First-principles data

With DFT-LDA, we obtain for the (110) surface of L10 CoNi (P4/mmm) (10.3 Å film) a density of states within about 0.2 eV of the Fermi energy of 1.298 states/eV per atom and a largest local spin magnetic moment μ_spin of 1.837 μ_B. With PBE+rVV10L, we obtain for Sn3Hf3S6Te4Se2 (P3) a density of states within about 0.4 eV of the Fermi energy of 0.198 states/eV per atom. With LAK, we obtain for the point defect I(Te) (site 2 of 3) in Cd2Zn3Te5 (I-4m2) (20% I doping) a theoretical widest band gap in the vicinity of the Fermi level of 0.778 eV and a theoretical ε(lowest unoccupied) − ε(highest occupied) of 0.000 eV. As measured, Cd0.4Zn0.6Te (alloy, zincblende, F-43m) has an optical gap of 1.7 eV (film, direct, thermally evaporated, annealed at 400 C in Ar, UV-VIS-NIR spectroscopy). Calculations on the (11-20) surface of CsRbH2 (R-3m) (6.4 Å film) with GGA-PBEsol yield a film thickness (nucleus to nucleus) of 4.358 Å and a closest atom–atom distance of 2.900 Å.